[r2SCAN meta-GGA] (11-20)-oriented AlGaN2 surface [P3m1], 6.3 Å film: ionization potential = 6.03 eV
[r²SCAN+SOC] Ba2CuN2 [I4/mmm], Rb replacing Ba, 1 in 10: density of states within about 0.4 eV of the Fermi level = 0.613 states/eV per atom
[HSE06 hybrid DFT] (001)-oriented V3Mo surface [Cmcm], 6.4 Å film: theoretical band gap = 0.00 eV
[HSE06 hybrid DFT] Zr2Pd2Cu2GaAl [P-4m2], neutral Cu vacancy, 32-atom cell: density of states within about 0.4 eV of the Fermi level = 0.351 states/eV per atom
[DFT (PBEsol)] Ba2Pt6GaAs [R-3m], neutral Ga interstitial, 30-atom cell, from the pure elements: defect formation energy = 0.47 eV
[DFT (PBEsol)] V2ZrCrN4 [Pmmm] (remark: doubtful): volume = 9.4 Å³ per atom
[r2SCAN meta-GGA] In4GaAsSb4 [Imm2], neutral Sb vacancy (site 2 of 4), 30-atom cell: mean outward shift of the defect site's first shell of neighbours = -0.224 Å, largest shift of a host atom = 1.168 Å
[PET-OMat-S (machine-learned potential)] famatinite Cu3SbS4 [I-42m], Mn substituting for Sb, 1 in 4: substitution energy = -0.90 eV
[HISS] Hf2TiTe6 [P-3m1], Se substituting for Te (site 1 of 3), 1 in 24: density of states within about 0.4 eV of the Fermi level = 0.139 states/eV per atom
[r2SCAN meta-GGA] 6H-ZnS [P63mc], Ta substituting for Zn (site 3 of 3), 1 in 18: lattice constant a = 3.822 Å, lattice constant c = 18.75 Å, mean distance from the doped site to its 4 nearest neighbours = 2.392 Å, change in volume per atom = 1.213 %
[AM05] MoW2Pt6Cu3 [Cmmm]: density of states within about 0.4 eV of the Fermi level = 0.526 states/eV per atom
[DFT (PBEsol)] Y8S7 [I4/mmm], neutral S vacancy (site 3 of 3), 30-atom cell, S-rich: defect formation energy = 4.26 eV
[HSE06+D3] InSiTe3 [P-31m], 2D form, 1 layer: cleavage energy = 0.20 J/m²
[DFT (PBEsol)] TaZn2Ga4 [I4/mmm], neutral Ta vacancy, 28-atom cell, from the pure elements (remark: doubtful): defect formation energy = 0.91 eV
[PET-OMAD-S (machine-learned potential)] CdSnPSb [Cc]: energy of formation = -0.03 eV per atom
[DFT-LDA] Sr2PdNiAs4 [Pm]: density of states within about 0.4 eV of the Fermi level = 0.389 states/eV per atom
[r2SCAN meta-GGA] Ir5Ge7 [I4mm], Ru substituting for Ir (5-fold site), 1 in 15: density of states within about 0.4 eV of the Fermi level = 0.394 states/eV per atom
[BEEF-vdW] BaMoO3 [P63/mmc], Sb substituting for Mo, 1 in 8: density of states within about 0.4 eV of the Fermi level = 0.420 states/eV per atom
[PBEsol+DMFT] (001)-oriented Mn3P surface [Cmcm], 3.4 Å film (remark: not the ground state): largest lasting moment of a d shell in the paramagnet = 3.831 μB, largest instantaneous moment of a d shell = 3.921 μB
[r2SCAN meta-GGA] ZrS3 (zirconium trisulphide), 2D form: ionization potential = 6.31 eV
[EAM (force field)] PtAg2Cu3 [Pmmm]: volume = 14.2 Å³ per atom
[HSE06 hybrid DFT] LiMgFeO3 [C2], neutral Mg vacancy, 36-atom cell, from the pure elements (remark: doubtful: it includes the strain energy of another functional's geometry): defect formation energy = 7.24 eV
[r2SCAN meta-GGA] Ca5Cu2Cd [Fmmm], La replacing Ca (9-fold site), 1 in 20: lattice constant a = 11.20 Å, lattice constant b = 11.17 Å, lattice constant c = 14.74 Å, mean distance from the doped site to its 9 nearest neighbours = 3.413 Å, change in volume per atom = 0.389 %
[DFT-LDA] CaScSe2 [R-3m], (10-10) surface, 4.5 Å film: work function = 3.31 eV
[HSE06 hybrid DFT] K2HfHF5 [Amm2]: theoretical band gap = 6.63 eV
[r2SCAN meta-GGA] (001)-oriented ZnVO3 surface [P-1], 15.0 Å film: net moment = 0.20 μB per atom
[DFT (PBEsol)] VWSi4 [P4/mmm], (110) surface, 9.0 Å film: density of states within about 0.2 eV of the Fermi level = 0.753 states/eV per atom
[r2SCAN meta-GGA] NaLa2C3O9F [P-6m2], S replacing O (3-fold site), 1 in 27 (remark: doubtful: the cell isn't fully relaxed): theoretical widest gap near the Fermi level = 3.925 eV, theoretical gap between filled and empty levels = 3.925 eV
[SCAN+rVV10] (11-20)-oriented SrCaNCl surface [R3m], 11.2 Å film: theoretical band gap = 1.40 eV
[DFT (PBEsol)] (001)-oriented CsAuTe2Se surface [C2/c], 11.4 Å film: electron affinity = 3.70 eV
[r²SCAN+D3(BJ)] LaFI2 [P63/mmc], 2D form, 1 layer: mean distance to the nearest neighbour = 2.903 Å, height between the outermost atoms = 4.461 Å, lattice constant a = 4.286 Å
[r2SCAN meta-GGA] Y6CoNiTe2 [Pm]: mean distance from Co to its 2 nearest neighbours = 2.417 Å, mean distance from Ni to its 2 nearest neighbours = 2.417 Å